compound; symmetry; method; elastic stiffness c33 [GPa]; elastic stiffness c44 [GPa]
NbW3S8; P-6m2; GFN1-xTB (tight binding); 85.49; 6.45